Calculated properties

compound & space group & method & lowest optical phonon at the zone centre (negative if imaginary) [cm⁻¹] \\
\hline
HfNbMnCo & F$\bar{4}$3m & DFT (PBEsol) & 187.5 \\
SrPdNiGa$_{5}$ & Imm2 & DFT (PBEsol) & 54.72 \\
Hf$_{3}$Se$_{4}$ & C2/m & DFT (PBEsol) & 80.26 \\
YFeF6 & Fm-3m & PET-OMat-S (machine-learned potential) & 37.72 \\